Computed values

V_O near the a-La2O3/a-SiO2 interface (1.2 Å into the amorphous SiO2 from interface 1, total charge 0, reaction: Si-Si + a free H atom → Si• + H-Si, or a bridge of H) was studied in hybrid DFT (HSE06) (remark: one path at one site in one model; not checked against measurements), where its energy of the initial state relative to the neutral site alone and a free H atom equals 0.00 eV, its energy of the transition state relative to the neutral site alone and a free H atom equals 0.08 eV and its energy of the final state relative to the neutral site alone and a free H atom equals -1.21 eV.